Within DFT-r2SCAN, orthorhombic Be8HNi16Si8 (space group Immm, no. 71) (nonmagnetic calculation) is found to have a density ρ of 6.48 g/cc, an E_coh of 4.84 eV per atom and a density of states at the Fermi level of 0.369 per eV per atom.
Within DFT-PBEsol, orthorhombic Ge2SmY (space group Pmn21, no. 31) is found to have a rigidity modulus of 60 GPa and a Young's modulus of elasticity of 147 GPa.
Within DFT-HSE06, rhombohedral As5Ho3O12 (space group R3, no. 146) is found to have an E_form of -2.22 eV per atom.
tetragonal CuSiTi (space group P4/nmm, no. 129) was studied in DFT-r2SCAN, where its density ρ equals 5.62 g/cc, its energy relative to competing phases equals 11 meV per atom, its E_coh equals 4.97 eV per atom and its density of states at the Fermi level equals 0.42 per eV per atom.
Within r²SCAN+U+rVV10, without spin-orbit coupling, averaged at 300 K, over all directions, CaMg7Ni2O10 (space group C2/m) is found to have an average hole effective mass of 2.80 m_e.
Within DFT-r2SCAN, monoclinic Ge16Hf7O48Os (space group P2, no. 3) (remark: the magnetic order is undecided) is found to have a highest magnetic moment on any atom of 0.98 μ_B and a saturation magnetization of 0.02 T.
Within r²SCAN+rVV10, zinc-blende OZn (remark: or more) is found to have a smallest vertical gap to the next band up among states near the conduction band edge of 5.00 eV and an energy separation to the next conduction band at the CBM of 5.00 eV.
Within HSEsol, triclinic La12Mo11N35ORe (space group P1, no. 1) is found to have an E_form of -0.99 eV per atom.
Within r²SCAN+rVV10, a (011)-oriented monoclinic AgKLiS2SbSe2 surface (space group C2, no. 5) is found to have a γ_surf of 0.37 J/m².
tetragonal O7Sr6 (space group P4/nmm, no. 129) was studied in DFT-r2SCAN, where its V/N equals 16.5 Å³ per atom.
rhombohedral Al2MgSe2Te2 (space group R-3m, no. 166) was studied in derived from HSE06+D3, and from the study of doping limits (r²SCAN+rVV10, against HSE06's band edges), where its width of the Fermi-level window between the doping limits equals 1.33 eV.
Within r²SCAN+rVV10, a (010)-oriented monoclinic F5GaHg surface (space group C2/c, no. 15) is found to have a γ_surf of 0.56 J/m².